Simulation summary

r2SCAN+U gives Li4Ni3Co(PO4)4 (Pm) a bulk modulus B0 of 109 GPa.
GGA-PBEsol predicts that ThNi5P2 (Immm, No. 71) has a bulk modulus B0 of 192 GPa.
r2SCAN+U gives Cu2CoTeO6 (I212121) a bulk modulus B0 of 166 GPa.
r²SCAN gives Th2SbN2 (I4/mmm) a bulk modulus B0 of 77 GPa.